Computed values

Pd2CdAl [P4/mmm] | DFT (r2SCAN) | theoretical density 9.40 g/cm3 | signed distance to the hull of all other phases (positive above) -15 meV/atom | E_coh 3.94 eV/atom | D(E_F) 0.35 per eV per atom